the reactant complex of the gas-phase reaction MoO2(acac)2 + cyclo[NHSiH2NHSiH2] → MoO(cyclo[NSiH2NHSiH2])(acac)2(OH) (singlet; second reactant: a molecular model of a silazane ring of two Si; surface modeled: silicon nitride; acac: acetylacetonate) was studied in ωB97X-D3(BJ) (remark: a structure keeps a stray imaginary mode), where its entropy at 298 K and 1 bar relative to the separated reactants equals -168.5 J/(mol K). The ligand transfer F* + Sn(acac)2 → acac* + SnF(acac), which hands acac to the added Hf atom (originally bonded to 6 F) on HfF₄(100) with a single HfF₄ unit added (1.52 nm² cell) was studied in r2SCAN+rVV10 (remark: this method missed its lab check on barriers; a lower path may exist; a more strongly bound state lies off this path), where its overall barrier (largest rise from any state to a later one, desorption included) equals 1.48 eV. Within PBE0-D3(BJ)//ωB97X-D3(BJ), the gas-phase dissociation Mo(CO)4(py) → Mo(CO)3(py) + CO (py: pyridine) (remark: not checked against measurements) is found to have a bond dissociation energy at 0 K of 1.64 eV. P_Si-Mg_Si in β-N₄Si₃ (charge 0, spin 1/2, about C1 symmetry, nucleus: Mg with 4 N at 1.92 to 2.00 Å, part of the defect, 2.0 Å from the atom with the most spin) was studied in r2SCAN on HSE06 geometries (remark: the isotropic part lacks core polarization), where its isotropic ²⁵Mg hyperfine coupling a equals 2.76 MHz and its axial ²⁵Mg hyperfine coupling b (A∥ = a + 2b) equals -0.14 MHz.